Calculated properties

At the PET-OMAD-S (machine-learned potential) level, rhombohedral Sn6Ge3Si5 in R3m shows an incompressibility of 56 GPa.